{"formula": "Cs₂GeOS₂", "sg": "C2/m", "xc": "r2SCAN+rVV10", "electron occupation of the 5p subshell per cesium atom": 6.0, "barycentre of the filled part of the Cs 5p band referenced to the valence band edge Ev [eV]": -7.41, "electron occupation of the 4s subshell per germanium atom": 0.9, "barycentre of the filled part of the Ge 4s band referenced to the valence band edge Ev [eV]": -8.57, "electron occupation of the 4p subshell per germanium atom": 1.6, "barycentre of the filled part of the Ge 4p band referenced to the valence band edge Ev [eV]": -4.77}
{"formula": "CsBrF", "sg": "I4/mmm", "xc": "r2SCAN+rVV10", "electron occupation of the 5p subshell per cesium atom": 5.9, "barycentre of the filled part of the Cs 5p band referenced to the valence band edge Ev [eV]": -6.01, "electron occupation of the 4p subshell per bromine atom": 5.0, "barycentre of the filled part of the Br 4p band referenced to the valence band edge Ev [eV]": -1.75, "electron occupation of the 2p subshell per fluorine atom": 5.8, "barycentre of the filled part of the F 2p band referenced to the valence band edge Ev [eV]": -1.50}
{"formula": "Y2ZrRu3", "sg": "Cmmm", "xc": "r2SCAN", "electron occupation of the 4d subshell per yttrium atom": 2.1, "yttrium 4d band centre (filled states only, Fermi level at zero) [eV]": -1.94, "electron occupation of the 4d subshell per zirconium atom": 2.8, "zirconium 4d band centre (filled states only, Fermi level at zero) [eV]": -2.24, "electron occupation of the 4d subshell per ruthenium atom": 7.5, "ruthenium 4d band centre (filled states only, Fermi level at zero) [eV]": -1.72}
{"formula": "C₆H₆AgClO₄", "sg": "Cmcm", "xc": "r2SCAN+rVV10", "electron occupation of the 2p subshell per oxygen atom": 4.7, "barycentre of the filled part of the O 2p band referenced to the valence band edge Ev [eV]": -3.72, "electron occupation of the 3p subshell per chlorine atom": 1.4, "barycentre of the filled part of the Cl 3p band referenced to the valence band edge Ev [eV]": -8.25}